Calculated properties

the aqueous conversion of [Y(NH3)(OH)(H2O)6]²⁺ (dodecahedral, singlet) to [Y(NH3)(OH)(H2O)5]²⁺ (capped octahedral, singlet) (balanced by liquid water) was studied in ωB97M-V/SMD//B3LYP-D4 with no outer waters (remark: not checked against measurements), where its standard Gibbs free energy change at 25 °C equals -0.2 kJ/mol.